First-principles data

Ba2La4S5O3 (space group Cm, No. 8) by mTASK -> theoretical band gap 4.2 eV
Zr2AuGa (space group I4/mmm, No. 139) by SCAN+rVV10 -> density of states within about 0.2 eV of the Fermi level 0.797 states/eV per atom, mean Fermi velocity 4.581 10⁵ m/s
Cs2KOI (space group P4/mmm, No. 123) by MACE-MPA-0 (machine-learned potential) -> formation energy -1.3 eV per atom
InGa3AlSb5 (space group R3m), -2% biaxial strain in the (0001) plane by PET-OMat-S (machine-learned potential) -> energy relative to the unstrained cell 7.698 meV/atom, mean in-plane stress, positive in tension -2.036 GPa